Simulation summary

Q: What does PET-MAD-S 1.6 (machine-learned potential) give for B4AsN3 (P-43m, no. 215)?
A: The energy of mixing ΔE_mix (reference states: BN and BAs, both in space group F-43m) is 718.6 meV atom⁻¹.